Computed values

Task: estimate the r2SCAN result for an O atom (bonded to 1 In and 3 Zn; 3.47 Å from the defect) at an O vacancy holding one H (charge -1; as H on metal; the missing O was bonded to 2 Ga and 1 Zn; nearest metals Ga at 1.4 Å, Zn at 1.9 Å, Ga at 2.3 Å, Ga at 3.0 Å and Zn at 3.4 Å) in InGaZnO4 in the amorphous phase (remark: such values missed their lab check; a learned potential made the glass; it may ionize in a larger cell; metals trap two of the electrons, and in HSE06 such forms are almost never as stable as charge +1).
Answer: quadrupole coupling C_Q of ¹⁷O -2.79 MHz and field-gradient asymmetry η 0.53

Q: What does LAK on r2SCAN geometries give for an O atom (bonded to 3 Ga; 2.95 Å from the defect) at an O vacancy holding one H (charge +1; as H on metal; the missing O was bonded to 3 Ga; nearest metals Ga at 1.7 Å, Ga at 1.8 Å, Ga at 2.6 Å, Ga at 3.3 Å and Ga at 3.4 Å) in amorphous Ga-Zn mixed oxide with a molar Ga-to-Zn ratio of 5:1 (remark: such values missed their lab check; a learned potential made the glass; includes a lasting rearrangement of the glass)?
A: The quadrupole coupling C_Q of ¹⁷O is 5.69 MHz.

Task: estimate the r2SCAN result for an O atom (neighbours Zn at 1.96 Å (which has 4 O), In at 2.06 Å (5 O), In at 2.10 Å (5 O); 2.63 Å from the defect) at an O vacancy (charge 0; the missing O was bonded to 2 Ga and 1 Zn; nearest metals Ga at 1.5 Å, Zn at 1.8 Å, In at 2.5 Å, Ga at 3.0 Å and Zn at 3.2 Å) in a-InGaZnO (In:Ga:Zn = 2:3:1) (remark: such values missed their lab check; a learned potential made the glass).
Answer: quadrupole coupling C_Q of ¹⁷O 4.45 MHz and field-gradient asymmetry η 0.75

Q: What does r2SCAN give for an O atom (bonded to 3 In and 1 Zn; 2.58 Å from the defect) at an O vacancy (charge 0; the missing O was bonded to 1 In, 1 Ga and 2 Zn; nearest metals Ga at 1.7 Å, Zn at 2.0 Å, In at 2.4 Å, Zn at 2.5 Å and Ga at 3.2 Å) in a-InGaZnO (In:Ga:Zn = 3:2:1) (remark: such values missed their lab check; a learned potential made the glass)?
A: The quadrupole coupling C_Q of ¹⁷O is -2.75 MHz and the field-gradient asymmetry η is 0.32.

Q: What does r2SCAN give for an O atom (bonded to 2 In and 2 Ga at 1.88 to 2.42 Å) in amorphous In-Ga oxide (In:Ga = 1:5) (defect-free, quenched sample 6) (remark: such values missed their lab check; a learned potential made the glass)?
A: The quadrupole coupling C_Q of ¹⁷O is 3.54 MHz and the field-gradient asymmetry η is 0.75.

Q: What does HSE06 on r2SCAN geometries give for an O atom (bonded to 2 Ga and 1 Zn; 2.87 Å from the defect) at an O vacancy (charge +2; the missing O was bonded to 2 Ga and 1 Zn; nearest metals Zn at 2.4 Å, Ga at 2.5 Å, Ga at 2.8 Å, Ga at 2.9 Å and Zn at 3.3 Å) in amorphous Ga-Zn mixed oxide with a molar Ga-to-Zn ratio of 2:1 (remark: such values missed their lab check; a learned potential made the glass)?
A: The quadrupole coupling C_Q of ¹⁷O is 5.98 MHz.

Task: estimate the LAK on r2SCAN geometries result for an O atom (bonded to 4 In; 3.76 Å from the defect) at an O vacancy holding two H (charge +2; as one H on metal and a hydroxyl; the missing O was bonded to 3 In; nearest metals In at 2.2 Å, In at 2.3 Å, In at 2.4 Å, In at 3.2 Å and In at 3.2 Å) in In2O3 in the amorphous phase (remark: such values missed their lab check; a learned potential made the glass).
Answer: quadrupole coupling C_Q of ¹⁷O -1.98 MHz

Task: estimate the LAK on r2SCAN geometries result for an O atom (bonded to 1 Ga and 3 Zn; 2.68 Å from the defect) at interstitial H (charge -1; as H on metal; nearest metals Zn at 1.6 Å, Zn at 1.7 Å, Ga at 2.8 Å, Ga at 3.3 Å and Zn at 3.4 Å) in amorphous Ga-Zn mixed oxide with a molar Ga-to-Zn ratio of 1:1 (remark: such values missed their lab check; a learned potential made the glass; usually not the lowest form at this charge; includes a lasting rearrangement of the glass).
Answer: quadrupole coupling C_Q of ¹⁷O -2.50 MHz

Task: estimate the r2SCAN result for an O atom (bonded to 3 In and 1 Ga; 2.49 Å from the defect) at an O vacancy (charge +2; the missing O was bonded to 4 In; nearest metals In at 1.8 Å, In at 2.3 Å, In at 2.5 Å, In at 2.8 Å and Ga at 3.5 Å) in amorphous In-Ga mixed oxide with a molar In-to-Ga ratio of 2:1 (remark: such values missed their lab check; a learned potential made the glass; includes a lasting rearrangement of the glass).
Answer: quadrupole coupling C_Q of ¹⁷O 3.13 MHz and field-gradient asymmetry η 0.84

Q: What does LAK on r2SCAN geometries give for an O atom (bonded to 1 Ga and 3 Zn; 2.55 Å from the defect) at an O vacancy with one H 2.6 Å away (charge -1; as H on metal; the missing O was bonded to 1 Ga and 2 Zn; the metals nearest to the vacant site are Zn at 1.4 Å, Zn at 1.5 Å, Zn at 1.8 Å, Ga at 2.5 Å and Zn at 2.9 Å) in amorphous Ga-Zn mixed oxide with a molar Ga-to-Zn ratio of 1:5 (remark: such values missed their lab check; a learned potential made the glass; it may ionize in a larger cell; metals trap two of the electrons, and in HSE06 such forms are almost never as stable as charge +1)?
A: The quadrupole coupling C_Q of ¹⁷O is -2.98 MHz.

Q: What does LAK on r2SCAN geometries give for an O atom (bonded to 1 In and 3 Zn; 3.55 Å from the defect) at interstitial H (charge -1; as H on metal; nearest metals Zn at 1.7 Å, Zn at 1.9 Å, Zn at 2.0 Å, Zn at 3.1 Å and Zn at 3.4 Å) in a-InGaZnO (In:Ga:Zn = 1:3:6) (remark: such values missed their lab check; a learned potential made the glass; usually not the lowest form at this charge; includes a lasting rearrangement of the glass)?
A: The quadrupole coupling C_Q of ¹⁷O is 4.20 MHz.

Task: estimate the r2SCAN result for an O atom (bonded to 2 In and 2 Ga; 2.71 Å from the defect) at interstitial H (charge +1; as a hydroxyl; nearest metals Ga at 2.4 Å, Ga at 2.4 Å, Ga at 3.0 Å, Ga at 3.1 Å and In at 3.4 Å) in amorphous In-Ga oxide (In:Ga = 1:2) (remark: such values missed their lab check; a learned potential made the glass).
Answer: quadrupole coupling C_Q of ¹⁷O -2.02 MHz and field-gradient asymmetry η 0.45